Calculated properties

Crystal	Symmetry	System	Functional	Result
Cu6La2Sr	P6/mmm	-	r2SCAN	electronic DOS in a window of about ±0.4 eV centered on the Fermi energy 0.584 states/eV per atom
Rh5Pt2	I4/mmm	neutral Rh vacancy (site 1 of 3), 35-atom cell	HSE06	electronic DOS in a window of about ±0.4 eV centered on the Fermi energy 0.979 states/eV per atom
AgTi2	I4/mmm	sodium at the silver position, 1 out of 9	HSE06	electronic DOS in a window of about ±0.4 eV centered on the Fermi energy 0.501 states/eV per atom
epsilon-Fe2N	P-31m	oxygen at the nitrogen position (site 1 of 2), 1 out of 9	PBEsol	electronic DOS in a window of about ±0.4 eV centered on the Fermi energy 1.047 states/eV per atom; DOS spin polarization near EF -42.19 %; net spin magnetization integrated over the cell 27.85 μ_B; largest local magnetic moment (spin contribution) 1.994 μ_B
Ti3NbGe8	C222	-	rev-vdW-DF2	electronic DOS in a window of about ±0.4 eV centered on the Fermi energy 0.342 states/eV per atom
MnCo2Al	Fm-3m	Cu substituting for Mn, 1 in 8	PBEsol	electronic DOS in a window of about ±0.4 eV centered on the Fermi energy 0.730 states/eV per atom; DOS spin polarization near EF 40.98 %; net spin magnetization integrated over the cell 30.36 μ_B; largest local magnetic moment (spin contribution) 2.681 μ_B
MnN	I4/mmm	oxygen at the nitrogen position, 1 out of 16	PBEsol	electronic DOS in a window of about ±0.4 eV centered on the Fermi energy 0.564 states/eV per atom; DOS spin polarization near EF 1.96 %; net spin magnetization integrated over the cell 0.378 μ_B; largest local magnetic moment (spin contribution) 2.830 μ_B
NbSe8Ta2W	Pmm2	nitrogen at the selenium position (next to 1 Ta and 2 W), 1 out of 16	rev-vdW-DF2	electronic DOS in a window of about ±0.4 eV centered on the Fermi energy 0.554 states/eV per atom
1T-TiSe2	P-3m1	Lu substituting for Ti, 25% Lu	r2SCAN	electronic DOS in a window of about ±0.4 eV centered on the Fermi energy 0.267 states/eV per atom
AgPd2Sr5	Fmmm	-	HSE06	electronic DOS in a window of about ±0.4 eV centered on the Fermi energy 0.514 states/eV per atom
UTl3	Pm-3m	La substituting for U, 1 in 8	HSE06	electronic DOS in a window of about ±0.4 eV centered on the Fermi energy 0.397 states/eV per atom; DOS spin polarization near EF 3.94 %; net spin magnetization integrated over the cell 3.344 μ_B; largest local magnetic moment (spin contribution) 2.838 μ_B
L12 Ni3Ge	Pm-3m	Li substituting for Ge, 1 in 8	PBEsol	electronic DOS in a window of about ±0.4 eV centered on the Fermi energy 0.865 states/eV per atom; DOS spin polarization near EF -7.74 %; net spin magnetization integrated over the cell 1.606 μ_B; largest local magnetic moment (spin contribution) 0.082 μ_B
NiHf	P31m	-	SCAN	electronic DOS in a window of about ±0.4 eV centered on the Fermi energy 0.795 states/eV per atom
Sc2Se	P-3m1	neutral selenium vacancy, simulation box of 27 atoms	HISS	electronic DOS in a window of about ±0.4 eV centered on the Fermi energy 0.840 states/eV per atom
Al4InIr5	P4/mmm	cadmium at the indium position, 1 out of 4	r2SCAN	electronic DOS in a window of about ±0.4 eV centered on the Fermi energy 0.213 states/eV per atom
HfSeTa	P4/nmm	tungsten at the tantalum position, 1 out of 8	HSEsol	electronic DOS in a window of about ±0.4 eV centered on the Fermi energy 0.397 states/eV per atom
Al3LaMn	Pm-3m	neutral aluminum antisite on the lanthanum site, simulation box of 40 atoms	r2SCAN	electronic DOS in a window of about ±0.4 eV centered on the Fermi energy 0.366 states/eV per atom
Nb3VIr4	I4/mmm	-	BEEF-vdW	electronic DOS in a window of about ±0.4 eV centered on the Fermi energy 0.935 states/eV per atom
beta-B2Mo	R-3m	-	HSE06	electronic DOS in a window of about ±0.4 eV centered on the Fermi energy 0.246 states/eV per atom
AsPd4Sn3Sr2	P-4m2	neutral tin antisite on the palladium site (site 2 of 3), simulation box of 30 atoms	HSE06	electronic DOS in a window of about ±0.4 eV centered on the Fermi energy 0.373 states/eV per atom
La4PoTe3	Pm-3m	bismuth at the polonium position, 1 out of 4	vdW-DF2	electronic DOS in a window of about ±0.4 eV centered on the Fermi energy 1.011 states/eV per atom
Co4GaY4	C2/m	neutral cobalt vacancy (10-fold site), simulation box of 27 atoms	HSE06	electronic DOS in a window of about ±0.4 eV centered on the Fermi energy 0.541 states/eV per atom
Co4NbSc	F-43m	-	PBEsol	electronic DOS in a window of about ±0.4 eV centered on the Fermi energy 1.273 states/eV per atom
Sr2CaCu2	P4/mbm	-	r2SCAN+SOC	electronic DOS in a window of about ±0.4 eV centered on the Fermi energy 0.622 states/eV per atom